Task: estimate the HSE06 ΔSCF result for a Si atom (bonded to 1 O at 1.70 Å, 1 Si at 2.42 Å and 1 Ge at 2.47 Å; 0.0 Å from the defect's centre; at the Si0.5Ge0.5/SiO2 interface at the channel's lower face) at a Si dangling bond (backed by one Ge, one O and one Si) (charge -1; at the Si0.5Ge0.5/SiO2 interface at the channel's lower face) in a stack of HfO2/SiO2 on Si0.5Ge0.5(001) strained to Si (remark: atoms' shifts narrowly missed their lab check; one small model of the interface; the alloy is an ordered stand-in; the frozen core made Si's shifts 12% too large in test molecules).
Answer: core-level Si 2p binding-energy shift (relative to the mean line inside the Si0.5Ge0.5 without the defect) -0.50 eV

Task: estimate the PBEsol ΔSCF on HSE06 geometries result for a Si atom (bonded to 1 O at 1.67 Å, 1 N at 1.71 Å and 2 Si at 2.30 to 2.32 Å; bonded to the added N; 0.7 Å into the Si from the Si/SiO2 interface at the channel's upper face) at a Si dangling bond (backed by two Si and one O) with added NH2 (charge 0; 0.2 Å into the amorphous SiO2 from the Si/SiO2 interface at the channel's upper face) in a stack of HfO2/SiO2 gate stack on Si(001) (remark: atoms' shifts narrowly missed their lab check; one small model of the interface; the frozen core made Si's shifts 12% too large in test molecules).
Answer: core-level Si 2p binding-energy shift (relative to the mean line inside the Si without the defect) 0.97 eV, initial-state part of the Si 2p shift (relative to the mean line inside the Si without the defect) 0.33 eV and final-state (screening) part of the Si 2p shift (relative to the mean line inside the Si without the defect) 0.64 eV

Task: estimate the HSE06 ΔSCF result for a Si atom (bonded to 1 H at 1.46 Å, 2 O at 1.62 to 1.65 Å and 1 N at 1.72 Å; bonded to the added H; 1.8 Å into the amorphous SiO2 from the interface at the Si face (0001) of 4H-SiC) at an O vacancy with added H (charge 0; spin moment 1 μB; 1.6 Å into the amorphous SiO2 from the interface at the Si face (0001) of 4H-SiC) in a stack of N-incorporated SiO2 on the polar surfaces of 4H-SiC (remark: atoms' shifts narrowly missed their lab check; one small model of the interface; the mean of any spin-split line; a lower structure may be missing; the frozen core made Si's shifts 12% too large in test molecules).
Answer: core-level Si 2p binding-energy shift (relative to the same atom without the defect) -0.59 eV

Q: What does PBEsol ΔSCF on HSE06 geometries give for a Si atom (bonded to 4 O at 1.62 to 1.64 Å; 5.4 Å from the defect's centre; 4.0 Å into the amorphous SiO2 from the other interface) at interstitial H (charge +1; 4.7 Å into the amorphous SiO2 from the interface) in a stack of SiO2/Si(001) under 1.5% biaxial tension (remark: atoms' shifts narrowly missed their lab check; one small model of the interface; the frozen core made Si's shifts 12% too large in test molecules; includes this model's interface dipole)?
A: The core-level Si 2p binding-energy shift (relative to the mean line inside the Si without the defect) is 4.68 eV, the initial-state part of the Si 2p shift (relative to the mean line inside the Si without the defect) is 2.38 eV and the final-state (screening) part of the Si 2p shift (relative to the mean line inside the Si without the defect) is 2.30 eV.

Task: estimate the HSE06 ΔSCF result for a Si atom (bonded to 3 O at 1.63 to 1.65 Å and 1 Si at 2.39 Å; 1.4 Å from the defect's centre; 4.1 Å into the amorphous SiO2 from the interface) at an O vacancy (charge 0; 3.0 Å into the amorphous SiO2 from the interface) in a stack of o-Hf0.5Zr0.5O2(100) on a-SiO2 (remark: atoms' shifts narrowly missed their lab check; one small model of the interface; the alloy is an ordered stand-in; the frozen core made Si's shifts 12% too large in test molecules).
Answer: core-level Si 2p binding-energy shift (relative to the mean line inside the amorphous SiO2 without the defect) -0.74 eV

Task: estimate the HSE06 ΔSCF result for a Si atom (bonded to 3 O at 1.63 to 1.65 Å and 1 Si at 2.43 Å; 1.4 Å from the defect's centre; 4.5 Å into the amorphous SiO2 from the interface) at an O vacancy (charge 0; 5.2 Å into the amorphous SiO2 from the interface) in a stack of SiO2/Si3N4 stack (remark: atoms' shifts narrowly missed their lab check; one small model of the interface; the frozen core made Si's shifts 12% too large in test molecules).
Answer: core-level Si 2p binding-energy shift (relative to the same atom without the defect) -0.61 eV

Q: What does PBEsol ΔSCF on HSE06 geometries give for a Si atom (bonded to 3 Si at 2.36 to 2.43 Å; 2.1 Å from the defect's centre; 7.5 Å into the Si from the other interface) at a Si vacancy (charge -2; 7.5 Å into the Si from the interface) in a stack of fully strained Si0.75Ge0.25 on Si(001) (remark: atoms' shifts narrowly missed their lab check; one small model of the interface; the frozen core made Si's shifts 12% too large in test molecules)?
A: The core-level Si 2p binding-energy shift (relative to the same atom without the defect) is -0.80 eV, the initial-state part of the Si 2p shift (relative to the same atom without the defect) is -0.61 eV and the final-state (screening) part of the Si 2p shift (relative to the same atom without the defect) is -0.19 eV.

Task: estimate the r²SCAN ΔSCF on HSE06 geometries result for a Si atom (bonded to 1 F at 1.62 Å and 3 Si at 2.34 to 2.46 Å; bonded to the added F; 1.2 Å into the Si from the interface) at an O vacancy with added 2 F (charge 0; 1.5 Å into the amorphous Si4O5N2 from the interface) in a stack of Si4O5N2-covered Si(001) (remark: atoms' shifts narrowly missed their lab check; one small model of the interface; the frozen core made Si's shifts 12% too large in test molecules).
Answer: core-level Si 2p binding-energy shift (relative to the same atom without the defect) 0.15 eV

Q: What does r²SCAN ΔSCF on HSE06 geometries give for a Si atom (bonded to 1 H at 1.76 Å and 3 C at 1.83 to 1.87 Å; bonded to the added H; 6.1 Å into the 4H-SiC from the interface at the Si face (0001) of 4H-SiC) at interstitial H (charge +1; 4.6 Å into the 4H-SiC from the interface at the Si face (0001) of 4H-SiC) in a stack of Al2O3 on 4H-SiC(0001) (remark: atoms' shifts narrowly missed their lab check; one small model of the interface; the frozen core made Si's shifts 12% too large in test molecules)?
A: The core-level Si 2p binding-energy shift (relative to the mean line inside the 4H-SiC without the defect) is 1.11 eV.

Q: What does r²SCAN ΔSCF give for Si_Ga–Al_Ga in GaN (charge +1, atom: Si with 4 N at 1.78 to 1.79 Å, part of the defect) (remark: such values missed their lab check; the frozen core may make Si's shifts 10 to 20% too large)?
A: The core-level Si 2p binding-energy shift (relative to Si on Ga's site at charge +1) is 0.02 eV, the initial-state part of the Si 2p shift (relative to Si on Ga's site at charge +1) is 0.02 eV and the final-state (screening) part of the Si 2p shift (relative to Si on Ga's site at charge +1) is 0.00 eV.

Task: estimate the HSE06 ΔSCF on r²SCAN geometries result for Sc_Hf in zircon-type HfSiO4 (charge -1, atom: Si with 4 O at 1.61 to 1.63 Å, 3.0 Å from the defect) (remark: such values missed their lab check; the frozen core may make Si's shifts 10 to 20% too large).
Answer: core-level Si 2p binding-energy shift (relative to the perfect crystal) -0.50 eV

Q: What does r²SCAN ΔSCF give for Pt_Si in beta-Si3N4 (P63/m) (charge -2, atom: Si with 4 N at 1.69 to 1.80 Å and 1 Pt at 2.42 Å, 2.4 Å from the defect) (remark: such values missed their lab check; the ground state's spin is unsure; the frozen core may make Si's shifts 10 to 20% too large)?
A: The core-level Si 2p binding-energy shift (relative to the perfect crystal) is -1.62 eV, the initial-state part of the Si 2p shift (relative to the perfect crystal) is -1.39 eV and the final-state (screening) part of the Si 2p shift (relative to the perfect crystal) is -0.23 eV.